HSE06 ΔSCF on r2SCAN geometries gives the nearest metal to an H on metal at interstitial H (charge -1) in amorphous InGaZnO4 of low density (5.24 g/cm³) (remark: not checked against measurements; a learned potential made the glass; without the cell's charged background, about 0.2 eV higher per unit of positive charge; some sites aren't minima in HSE06; some sites include a lasting rearrangement of the glass; most sites probably have a lower form) a ΔE$_B$(Zn 2p) relative to the Zn average in the defect-free film (mean of 12 sites where the atom is Zn) of -0.16 eV, a Zn 2p BE shift vs. the defect-free film's Zn mean (lowest of 12 Zn sites) of -0.58 eV and a highest zinc 2p binding-energy shift among the 12 sites occupied by zinc, with that element's mean in the defect-free film taken as zero of 0.35 eV.